DFT results

[r2SCAN+U] PrCrO3 [Pnma]: net magnetic moment excluding 4f moments = 0.00 μB per formula unit
[r2SCAN] CaZr4Rh5 [P4/mmm]: formation energy = -0.8 eV per atom